First-principles data

crystal  method  remark  0 K thermochemical limit for the reaction [eV]
gas-phase DEA channel AlH2(OH2) + e⁻ → AlH2⁻ + H2O  r2SCAN-D4//ωB97X-D3(BJ)  not checked against measurements  -0.27